DFT results

Task: estimate the r²SCAN+rVV10 result for In2SeS2 (I41md).
Answer: mean Bader charge on indium atoms 1.24 e, mean Bader charge on selenium atoms -0.73 e and mean Bader charge on sulfur atoms -0.88 e

Task: estimate the r2SCAN meta-GGA result for Rb4OsO4 (rubidium osmium oxide) (C2/m, no. 12).
Answer: spin-orbit-corrected cohesive energy E_coh 3.87 eV/atom